{"formula": "ZrScGe", "sg": "P4/nmm", "xc": "DFT (PBEsol)", "density of states within about 0.2 eV of the Fermi level [states/eV per atom]": 0.783}
{"formula": "LaRhNiSnSb", "sg": "P4/nmm", "xc": "DFT-LDA", "remark": "doubtful", "density of states within about 0.2 eV of the Fermi level [states/eV per atom]": 0.684}